rhombohedral YLaSeS (R3m), neutral selenium vacancy (V_Se), 28 atoms per supercell
functional: HSE06
electronic density of states near the Fermi level (within about 0.4 eV): 0.393 states/eV per atom

trigonal TaSi₂ (P3₂12), titanium-for-silicon substitution (Ti_Si), 1 out of 18
functional: r²SCAN
electronic density of states near the Fermi level (within about 0.4 eV): 0.310 states/eV per atom

Y4InSnC2 (P-6m2), neutral Sn interstitial, 32-atom cell
functional: LDA
electronic density of states near the Fermi level (within about 0.4 eV): 0.429 states/eV per atom

monoclinic GaIn₅N₄Sb₂ (Cm), arsenic-for-nitrogen substitution (As_N) (site 3 of 4), 8.33% As doping
functional: GGA-PBEsol
remark: doubtful: this method may have relaxed the cell to another structure than the given one
electronic density of states near the Fermi level (within about 0.4 eV): 0.210 states/eV per atom

YB6 (Pm-3m), Re substituting for Y, 1 in 8
functional: r²SCAN
electronic density of states near the Fermi level (within about 0.4 eV): 0.120 states/eV per atom

trigonal NbRb₂F₆ (P3̄m1), chlorine-for-fluorine substitution (Cl_F), 1 out of 18
functional: r2SCAN+rVV10
electronic density of states near the Fermi level (within about 0.4 eV): 0.829 states/eV per atom

trigonal Sn₄Te₅ (P3̄m1), sulfur-for-tellurium substitution (S_Te) (site 1 of 3), 20% S doping
functional: HSE06
electronic density of states near the Fermi level (within about 0.4 eV): 0.360 states/eV per atom

rhombohedral AlTi₃C (R3̄m)
functional: LDA
electronic density of states near the Fermi level (within about 0.4 eV): 0.700 states/eV per atom

C54 TiSi2 (Fddd), Bi substituting for Ti, 1 in 12
functional: HISS
electronic density of states near the Fermi level (within about 0.4 eV): 0.282 states/eV per atom

SrCu (Pnma)
functional: HSE06
electronic density of states near the Fermi level (within about 0.4 eV): 0.487 states/eV per atom

tetragonal RuNb₇ (I4/mmm), neutral ruthenium vacancy (V_Ru), 32 atoms per supercell
functional: MS0
electronic density of states near the Fermi level (within about 0.4 eV): 0.944 states/eV per atom

monoclinic In₆Al₂Pd₂Ce (C2/m)
functional: GGA-PBEsol
remark: doubtful
electronic density of states near the Fermi level (within about 0.4 eV): 0.922 states/eV per atom